First-principles data

[DFT-r2SCAN] Ag2 Ge1 Mg1 Te4 in I-4, no. 82: volume = 32 Å³ per atom